Computed values

Formula, Case, Functional, Remark, "Segregation energy at the most stable site, relative to the most stable site in bulk Ru (negative = bound) [eV]"
B at the (11-21)[1-100] symmetric tilt grain boundary in hcp Ru, 1.19 solute atoms per nm², DFT (PBEsol), the same calculation in r2SCAN missed its lab check, -0.35